Simulation summary

bare (100) face of TiN, reaction [C2H5O]* + Mo(cht)(CO)3 → [C2H5O]Mo(cht)(CO)2* + CO (Mo(cht)(CO)3 = tricarbonyl(cycloheptatriene)molybdenum) at a full inhibitor layer of ethanol (bound by EtOH → C2H5O* + ½ H2; 6.7 per nm²), surface cell area 1.78 nm², p = 10 Pa | transition-state theory on optB88-vdW//r2SCAN+rVV10 (remark: not checked against measurements; from a constrained structure, not a true saddle; its electronic state is in doubt; with estimated vibrations) | log10 of the surface reaction rate constant relative to the adsorbed state, k in s⁻¹, T = 250 °C: -35.5
clean W(110), reaction [C5H4N]* + Ru(tmm)(CO)3 → [C5H4N]Ru(tmm)(CO)2* + CO (Ru(tmm)(CO)3 = tricarbonyl(trimethylenemethane)ruthenium) at a full inhibitor layer of pyridine (bound by pyridine → C5H4N* + ½ H2; 4.7 per nm²), less one molecule per cell,, surface cell area 1.48 nm², p = 10 Pa | transition-state theory on optB88-vdW//r2SCAN+rVV10 (remark: not checked against measurements; a structure isn't fully relaxed; an upper limit; from a constrained structure, not a true saddle; the final products' energy is unknown; the true top may be higher; with estimated vibrations) | log10(r_net / s⁻¹) per site at 150 °C, competing reactions neglected: -8.5 | log10(r_net / s⁻¹) per site at 250 °C, competing reactions neglected: -7.5 | log10(r_net / s⁻¹) per site at 350 °C, competing reactions neglected: -6.8
native oxide of molybdenum, modeled as amorphous MoO₃ with 4.1 OH per nm², Mo(C6H6)2 adsorbed, surface cell area 1.46 nm², p = 10 Pa | transition-state theory on r2SCAN+rVV10 (remark: not checked against measurements; a structure isn't fully relaxed; one patch of a glass that a learned potential made) | log10 of the equilibrium fractional coverage by the intact molecule at 250 °C, ignoring reactions: 0.0
a-HfO₂ with an OH site density of 6.7 sites/nm², reaction O-H* + HfCl4 → O-HfCl3* + HCl at a full inhibitor layer of benzoic acid (bound by PhCOOH + OH* → C7H5O2* + H2O; 5.0 per nm²), supercell area of 1.19 nm² | r2SCAN+rVV10 (remark: not checked against measurements; from a constrained structure, not a true saddle; one patch of a glass that a learned potential made) | transition-state level, with the zero of energy at the separated reactants: 3.46 eV | reaction barrier from the adsorbed state: 3.89 eV | increase in TS energy caused by the inhibitor, relative to the uninhibited surface, each at its best site: 5.11 eV
bare C54-TiSi₂(001) slab, reaction Hf(NMe2)4 → C8H23HfN4* + H* (by C-H scission; Hf(NMe2)4 = tetrakis(dimethylamido)hafnium) at a full inhibitor layer of ethanol (bound by EtOH → C2H5O* + H*; 5.1 per nm²), less one molecule per cell,, supercell area of 1.57 nm² | r2SCAN+rVV10 (remark: the inhibitors move aside, over an unknown barrier; the slab has a lower form) | C–H distance of the forming or breaking bond in the activated complex: 2.26 Å | H–Ti distance of the forming or breaking bond in the activated complex: 1.81 Å | C–Si distance of the forming or breaking bond in the activated complex: 4.16 Å
methylated amorphous SiO2 (a model of SiOCH), with 2.8 Si-CH3 and 1.4 OH per nm², carrying the product of O-H* + CoCp2 → O-Co(C5H5)* + CpH, reaction Co(C5H5)* + H2 → CoH* + CpH, 1.45 nm² cell, gas at 10 Pa | transition-state theory on rev-vdW-DF2//r2SCAN+rVV10 (remark: not checked against measurements; one patch of a glass that a learned potential made; the precursor's own reaction is doubtful; the slab may have a lower form) | −kB d ln k_des/d(1/T) of the gaseous product at 250 °C: 2.02 eV | decadic logarithm of the rate constant for release of the gaseous product from the surface in s⁻¹ at 250 °C: -1.2
amorphous WO₃ surface bearing 4.1 OH groups per square nanometer, a model of the native oxide on W metal, reaction Ru(tmm)(CO)3 → Ru(tmm)(CO)2* + CO (Ru(tmm)(CO)3 = tricarbonyl(trimethylenemethane)ruthenium) at a full inhibitor layer of 3-hexyne (bound by hexyne + H* → C6H11*; 2.7 per nm²), supercell area of 1.46 nm² | r2SCAN+rVV10 (remark: not checked against measurements; one patch of a glass that a learned potential made) | reaction energy before product desorption, relative to the separated reactants: 1.27 eV | reaction energy from the separated reactants to the separated products: 1.38 eV
amorphous Al2O3 with 7.2 OH per nm², reaction O-H* + MoO2Cl2 → O-MoO2Cl* + HCl at a full inhibitor layer of butylsilane (bound by SiH3(nBu) + H* → SiC4H11* + H2; 2.7 per nm²), less one molecule per cell,, 1.11 nm² cell, gas at 10 Pa | transition-state theory on optB88-vdW//r2SCAN+rVV10 (remark: not checked against measurements; a higher saddle may lie on the way; an unconfirmed saddle; one patch of a glass that a learned potential made; the separated products may be too high; the slab has a lower form; with estimated vibrations) | log10(r_net / s⁻¹) per site at 250 °C, competing reactions neglected: 2.3 | log10(r_net / s⁻¹) per site at 400 °C, competing reactions neglected: 1.6 | log10(r_net / s⁻¹) per site at 550 °C, competing reactions neglected: 1.1